First-principles data

r2SCAN+rVV10 run on Mo monomer on Au(111) finished: shortest distance to an Au atom at the transition state of the lowest-barrier hop = 2.67 Å, saddle-point height over the outermost atom of the clean surface, lowest-energy hopping path = 2.03 Å, Bader charge in the transition state (TS) of the easiest hop = 0.69 e, absolute value of the Hirshfeld-projected spin moment on the adatom, easiest-hop TS = 4.19 μ_B